{"compound": "bare Ru(0001) slab", "system": "reaction Ru(tmm)(CO)3 → C7H5O3Ru* + H* (by C-H scission; Ru(tmm)(CO)3 = tricarbonyl(trimethylenemethane)ruthenium) at a full inhibitor layer of butanoic acid (bound by nPrCOOH → C4H7O2* + ½ H2; 6.3 per nm²), less one molecule per cell,, 1.57 nm² supercell, gas pressure 10 Pa", "method": "transition-state theory on r2SCAN+rVV10", "remark": "not checked against measurements; assumes that the H is carried off; from a constrained structure, not a true saddle; the inhibitors move aside, over an unknown barrier; the top may be a constrained point on the way into the layer; with estimated vibrations", "log10(r_net / s⁻¹) per site at 150 °C, competing reactions neglected": -21.0, "log10(r_net / s⁻¹) per site at 250 °C, competing reactions neglected": -17.3, "log10(r_net / s⁻¹) per site at 350 °C, competing reactions neglected": -14.7}
{"compound": "amorphous Si2N2O with 1.7 NH2, 3.4 OH and 3.4 NH per nm²", "system": "reaction O-H* + Hf(MeCp)2Me(OMe) → O-Hf(MeCp)2(OMe)* + CH4 (Hf(MeCp)2Me(OMe) = methoxo(methyl)bis(methylcyclopentadienyl)hafnium), 1.18 nm² cell", "method": "optB88-vdW//r2SCAN+rVV10", "remark": "not checked against measurements; its edge-sharing tetrahedra may be unusually reactive; one patch of a glass that a learned potential made; the slab has a lower form", "reaction energy to the adsorbed products, relative to the separated reactants [eV]": -2.68, "ΔE_rxn (separated reactants → separated products) [eV]": -2.41, "reaction energy from the separated reactants to the separated products, with the surface annealed [eV]": -2.61, "reaction energy for desorption of the gaseous product [eV]": 0.27}
{"compound": "(2×1)-reconstructed Si(100) with each dimer capped by one NH2 and one H (NH2 groups all on the same side of the row)", "system": "reaction Si-H* + RuCp2 → Si-Ru(C5H5)* + CpH (RuCp2 = bis(cyclopentadienyl)ruthenium), 1.18 nm² supercell, gas pressure 10 Pa", "method": "transition-state theory on HSE06-D3(BJ)//r2SCAN+rVV10", "remark": "r2SCAN+rVV10 missed its lab check on sticking probabilities", "log10(r_net / s⁻¹) per site at 150 °C, competing reactions neglected": -19.2, "log10(r_net / s⁻¹) per site at 250 °C, competing reactions neglected": -15.3, "log10(r_net / s⁻¹) per site at 350 °C, competing reactions neglected": -12.7, "log10(r_net / s⁻¹) per site at 450 °C, competing reactions neglected": -10.8}
{"compound": "amorphous Si3N4 with surface densities of 4.3 NH2 and 4.3 NH per nm²", "system": "reaction N-H* + Cu(dmap)2 → N-Cu(dmap)* + Hdmap (Cu(dmap)2 = bis(1-dimethylamino-2-propoxo)copper), lateral cell area: 2.33 nm²", "method": "rev-vdW-DF2//r2SCAN+rVV10", "remark": "not checked against measurements; its edge-sharing tetrahedra may be unusually reactive; one patch of a glass that a learned potential made; the slab has a lower form", "reaction energy to the adsorbed products, relative to the separated reactants [eV]": -0.67, "ΔE_rxn (separated reactants → separated products) [eV]": 0.26, "reaction energy for desorption of the gaseous product [eV]": 0.93}